First-principles data

ordered GaTe<sub>0.25</sub>Se<sub>0.25</sub>S<sub>0.5</sub> (Cm, no. 8), nanosheet, 2L | r2SCAN+D3(BJ) (remark: doubtful) | ionization energy: 5.79 eV